Calculated properties

Ge-substituted InSb (F-43m, 1.56% Ge occupancy on the In site, 2.3×10²⁰ cm⁻³) (neutral dopant repeated periodically, cell clamped at the dopant-free r2SCAN+rVV10 lattice, SO coupling ignored) was studied in LAK on r2SCAN geometries (remark: not checked against measurements), where its computed bandgap of the undoped material equals 0.350 eV.

Within LAK on r2SCAN geometries, R-3c α-Ga$_{2}$O$_{3}$ with 1.56% In_Ga (In concentration 6.5×10²⁰ cm⁻³) (neutral dopants on a regular lattice, r2SCAN cell of the dopant-free crystal, SOC off) (remark: not checked against measurements) is found to have a computed bandgap of the undoped material of 3.834 eV and a computed E$_{g}$ between filled and empty bands (doped supercell, sampled k-points) of 3.833 eV.